Eu₂Ni₂Tl (P4/mbm, tetragonal) was studied in PBE+U, where its theoretical E_CBM − E_VBM over the mesh k-points only (may exceed the true E_g, taken as 0 if below 0.1 eV) equals 0.00 eV.
Within DFT (r2SCAN), BaCaV₂O₆ (Cmcm, orthorhombic) is found to have a theoretical E_CBM − E_VBM over the mesh k-points only (may exceed the true E_g, taken as 0 if below 0.1 eV) of 0.00 eV.
Fe₃TlO₄ (I4/m, tetragonal) was studied in DFT (r2SCAN), where its theoretical E_CBM − E_VBM over the mesh k-points only (may exceed the true E_g, taken as 0 if below 0.1 eV) equals 0.24 eV.
ZrTi7Co8 (I4/mmm) was studied in DFT-PBE, where its theoretical E_CBM − E_VBM over the mesh k-points only (may exceed the true E_g, taken as 0 if below 0.1 eV) equals 0.00 eV.
Within DFT-PBE, Co₆BGe₄ (P6₃/mmc, hexagonal) is found to have a theoretical E_CBM − E_VBM over the mesh k-points only (may exceed the true E_g, taken as 0 if below 0.1 eV) of 0.00 eV.
Pb₂NiZn₇O₁₀ (P3m1, trigonal) was studied in DFT (r2SCAN), where its theoretical E_CBM − E_VBM over the mesh k-points only (may exceed the true E_g, taken as 0 if below 0.1 eV) equals 0.00 eV.
Within PBE+U, Fe4O3F5 (Cmcm) is found to have a theoretical E_CBM − E_VBM over the mesh k-points only (may exceed the true E_g, taken as 0 if below 0.1 eV) of 2.02 eV.
Within DFT-PBE, PrNi₆Zn₆ (Immm, orthorhombic) (remark: 4f levels left out) is found to have a theoretical E_CBM − E_VBM over the mesh k-points only (may exceed the true E_g, taken as 0 if below 0.1 eV) of 0.00 eV.
Ag₂CoV₂O₇ (P-42₁m, tetragonal) was studied in PBE+U, where its theoretical E_CBM − E_VBM over the mesh k-points only (may exceed the true E_g, taken as 0 if below 0.1 eV) equals 2.09 eV.
Ba₃Sr₂Cr₅O₁₅ (Cmmm, orthorhombic) was studied in DFT (r2SCAN), where its theoretical E_CBM − E_VBM over the mesh k-points only (may exceed the true E_g, taken as 0 if below 0.1 eV) equals 0.00 eV.
LaMn₃F₁₅ (R3m, rhombohedral) was studied in PBE+U, where its theoretical E_CBM − E_VBM over the mesh k-points only (may exceed the true E_g, taken as 0 if below 0.1 eV) equals 1.78 eV.
AgCoFeF6 (P42nm) was studied in PBE+U, where its theoretical E_CBM − E_VBM over the mesh k-points only (may exceed the true E_g, taken as 0 if below 0.1 eV) equals 1.70 eV.